DFT results

We ran r²SCAN+rVV10 on Cs6AuBr2Cl3 in C2/m and found that its computed band gap is 3.70 eV.
When Ca2CuAuAs2 in P-6m2 is calculated with r2SCAN, the computed band gap is 0.00 eV.
We ran HSE06 on Mg4MnNb3N8 in R-3m and found that its computed band gap is 0.00 eV.
When triclinic C17H23NO4 in P1, No. 1 is calculated with HSE06, the computed band gap is 5.18 eV.
We ran r²SCAN+rVV10 on tetragonal BaPd2Sb2 in I4/mmm, No. 139 and found that its computed band gap is 0.00 eV.
When rhombohedral FeIn2AlO6 in R3, No. 146 is calculated with HSE06, the computed band gap is 3.82 eV.
We ran HSE06 on MTT-type zeolite silicon dioxide in Pmmn, No. 59 and found that its computed band gap is 7.29 eV. In experiments on SiO2 (amorphous), the band gap is 8.9 eV (approximate).
We ran r2SCAN on orthorhombic LaAl3 (lanthanum trialuminide) in Cmcm, No. 63 and found that its computed band gap is 0.00 eV.
When orthorhombic CsNaGeF6 in Pbcm, No. 57 is calculated with HSE06, the computed band gap is 8.48 eV.
We ran HSE06 on Rb3U2ZrSe6 in C2/m and found that its computed band gap is 0.00 eV.
We ran HSE06 on orthorhombic Rb2Co2O3 in Pnma, No. 62 and found that its computed band gap is 2.79 eV.
We ran HSE06 on orthorhombic Cs2HfSeS2 in Cmcm, No. 63 and found that its computed band gap is 2.79 eV.
We ran HSE06 on elpasolite Cs2NaScF6 and found that its computed band gap is 9.44 eV.
When Ti2VO5(OH) in P21/c is calculated with HSE06, the computed band gap is 2.46 eV.
When hexagonal PrPtSb in P63mc, No. 186 is calculated with HSE06 (remark: 4f levels left out), the computed band gap is 0.00 eV.
We ran HSE06 on Ag5Si2S7 in Cc and found that its computed band gap is 0.00 eV.
When hexagonal Ba2AuZnSn2 in P-6m2, No. 187 is calculated with r2SCAN, the computed band gap is 0.00 eV.
We ran HSE06 on tetragonal BaAgPS4 in I-4, No. 82 and found that its computed band gap is 3.35 eV.
When cubic TaMn4Ga in F-43m, No. 216 is calculated with r2SCAN, the computed band gap is 0.00 eV.
We ran r2SCAN on Sr6Ca2Mg in P42/mnm and found that its computed band gap is 0.00 eV.
When orthorhombic K4BaBr6 in Cmcm, No. 63 is calculated with HSE06, the computed band gap is 5.51 eV.
We ran HSE06 on monoclinic Sc2In3UTe6 in C2/m, No. 12 and found that its computed band gap is 0.00 eV.
We ran HSE06 on K5CuAs2 in P63/mmc and found that its computed band gap is 1.00 eV.
We ran HSE06 on Rb2CaV2O7 in P21/c and found that its computed band gap is 5.15 eV.